compound; space group; method; energy of mixing from MoWSe4 and MoWS4 in the P-6m2 structure [meV/atom]
ordered Mo0.5W0.5Se0.75S1.25; Cm; vdW-DF2; -1.620